DFT results

SiH2Cl2 adsorbed on Ni/Si-terminated NiSi(111) precovered with 0.6 iPr-dad per nm² (1.54 nm² cell, iPr-dad: 1,4-diisopropyl-1,4-diazabutadiene) was studied in rev-vdW-DF2, where its Cl–Si bond length in the adsorbate equals 2.07 angstrom and its d_max(Si-H) within the adsorbate equals 1.49 angstrom.